Calculated properties

dissociation of C2H5I into CH2ICH2 and H in the gas phase, parent molecule: iodoethane
functional: ωB97M-V//ωB97X-D3(BJ)
remark: not checked against measurements
ΔE_diss(0 K): 4.07 eV

gas-phase dissociation MgCl(NEt2) → Mg(NEt2) + Cl
functional: ωB97M-V//ωB97X-D3(BJ)
remark: not checked against measurements
ΔE_diss(0 K): 5.02 eV

gas-phase dissociation MgCl(OMe) → Mg(OMe) + Cl
functional: r2SCAN-D4//ωB97X-D3(BJ)
remark: not checked against measurements
ΔE_diss(0 K): 4.72 eV

gas-phase dissociation c-C4H2F4 → C4H2F3 (SMILES F[C]1C=CC1(F)F) + F, parent molecule: 3,3,4,4-tetrafluorocyclobutene
functional: CCSD(T)//ωB97X-D3(BJ)
remark: not checked against measurements
ΔE_diss(0 K): 4.92 eV

the gas-phase dissociation Mg(OH) → Mg + OH
functional: PBE0-D3(BJ)//ωB97X-D3(BJ)
remark: not checked against measurements
ΔE_diss(0 K): 3.01 eV

dissociation of SiHF2Cl into SiF2Cl and H in the gas phase
functional: B2GP-PLYP-D3(BJ)//ωB97X-D3(BJ)
remark: not checked against measurements
ΔE_diss(0 K): 4.05 eV

gas-phase dissociation MoCl2(NMe2) → MoCl(NMe2) + Cl
functional: ωB97M-V//ωB97X-D3(BJ)
remark: not checked against measurements
ΔE_diss(0 K): 4.33 eV

dissociation of YH2 into YH and H in the gas phase
functional: B2GP-PLYP-D3(BJ)//ωB97X-D3(BJ)
remark: not checked against measurements
ΔE_diss(0 K): 2.52 eV

the gas-phase dissociation EtCHO → CH3CHCHO + H, parent molecule: propanal
functional: B2GP-PLYP-D3(BJ)//ωB97X-D3(BJ)
remark: not checked against measurements
ΔE_diss(0 K): 3.76 eV

unimolecular decomposition of CF3CH=CF2 to CF3CHCF + F in the gas phase, parent molecule: 1,1,3,3,3-pentafluoropropene
functional: r2SCAN-D4//ωB97X-D3(BJ)
remark: not checked against measurements
ΔE_diss(0 K): 5.37 eV

dissociation of NiCl(OH) into Ni(OH) and Cl in the gas phase
functional: CCSD(T)//ωB97X-D3(BJ)
remark: not checked against measurements; spin-contaminated
ΔE_diss(0 K): 4.28 eV

gas-phase dissociation HfEtCl2 → HfEtCl + Cl
functional: r2SCAN-D4//ωB97X-D3(BJ)
remark: not checked against measurements; the spin-orbit correction may lower a closed shell slightly too much
ΔE_diss(0 K): 5.44 eV

gas-phase dissociation ZnCl(NEt2) → ZnCl + NEt2
functional: r2SCAN-D4//ωB97X-D3(BJ)
remark: not checked against measurements
ΔE_diss(0 K): 2.79 eV

gas-phase dissociation GeMe2 → GeMe + CH3
functional: r2SCAN-D4//ωB97X-D3(BJ)
remark: not checked against measurements; a structure keeps a stray imaginary mode
ΔE_diss(0 K): 2.53 eV

the gas-phase dissociation AlMe(NCO) → Al(NCO) + CH3
functional: ωB97M-V//ωB97X-D3(BJ)
remark: not checked against measurements
ΔE_diss(0 K): 1.39 eV

the gas-phase dissociation SeCl → Se + Cl
functional: ωB97M-V//ωB97X-D3(BJ)
remark: not checked against measurements
ΔE_diss(0 K): 2.72 eV

gas-phase PtO(OH) fragmentation yielding PtO and OH
functional: ωB97M-V//ωB97X-D3(BJ)
remark: not checked against measurements
ΔE_diss(0 K): 3.37 eV

the gas-phase dissociation Zn(OiPr)2 → Zn(OiPr) + OiPr
functional: ωB97M-V//ωB97X-D3(BJ)
remark: not checked against measurements
ΔE_diss(0 K): 3.65 eV

gas-phase dissociation SeMe(NCO) → Se(NCO) + CH3
functional: ωB97M-V//ωB97X-D3(BJ)
remark: not checked against measurements
ΔE_diss(0 K): 2.57 eV

the gas-phase dissociation Mo(C4H6)(CO) → Mo(C4H6) + CO, ligand: butadiene
functional: PBE0-D3(BJ)//ωB97X-D3(BJ)
remark: not checked against measurements; a ground state's spin is unsure
ΔE_diss(0 K): 2.24 eV

dissociation of HfCl4(OH2) into HfCl3(OH2) and Cl in the gas phase
functional: PBE0-D3(BJ)//ωB97X-D3(BJ)
remark: not checked against measurements
ΔE_diss(0 K): 5.09 eV

gas-phase dissociation MgCl(OiPr) → Mg(OiPr) + Cl
functional: r2SCAN-D4//ωB97X-D3(BJ)
remark: not checked against measurements
ΔE_diss(0 K): 4.71 eV

gas-phase MnI(CO) fragmentation yielding MnI and CO
functional: r2SCAN-D4//ωB97X-D3(BJ)
remark: not checked against measurements
ΔE_diss(0 K): 0.97 eV

the gas-phase dissociation AlH2(tBu) → AlH(tBu) + H
functional: r2SCAN-D4//ωB97X-D3(BJ)
remark: not checked against measurements
ΔE_diss(0 K): 3.38 eV

gas-phase FeH2(CO) fragmentation yielding FeH2 and CO
functional: r2SCAN-D4//ωB97X-D3(BJ)
remark: not checked against measurements; a ground state's spin is unsure
ΔE_diss(0 K): 0.92 eV

dissociation of GeH2I2 into GeH2I and I in the gas phase
functional: ωB97M-V//ωB97X-D3(BJ)
remark: not checked against measurements
ΔE_diss(0 K): 2.61 eV

gas-phase dissociation BH2(NEt2) → BH2 + NEt2
functional: PBE0-D3(BJ)//ωB97X-D3(BJ)
remark: not checked against measurements
ΔE_diss(0 K): 5.45 eV

gas-phase dissociation GeF4(SMe2) → GeF4 + Me2S
functional: ωB97M-V//ωB97X-D3(BJ)
remark: not checked against measurements
ΔE_diss(0 K): 0.47 eV

the gas-phase dissociation SnCl3(OEt) → SnCl3 + OEt
functional: PBE0-D3(BJ)//ωB97X-D3(BJ)
remark: not checked against measurements; a structure keeps a stray imaginary mode
ΔE_diss(0 K): 2.84 eV

the gas-phase dissociation HfCl2(OMe) → HfCl(OMe) + Cl
functional: ωB97M-V//ωB97X-D3(BJ)
remark: not checked against measurements; the spin-orbit correction may lower a closed shell slightly too much
ΔE_diss(0 K): 5.02 eV

the gas-phase dissociation Hf(MeCp)2Me(OMe) → Hf(MeCp)Me(OMe) + MeCp
functional: B2GP-PLYP-D3(BJ)//ωB97X-D3(BJ)
remark: not checked against measurements
ΔE_diss(0 K): 4.27 eV

the gas-phase dissociation C2F5COF → CF2CFO + CF3, parent molecule: pentafluoropropionyl fluoride
functional: B2GP-PLYP-D3(BJ)//ωB97X-D3(BJ)
remark: not checked against measurements
ΔE_diss(0 K): 3.51 eV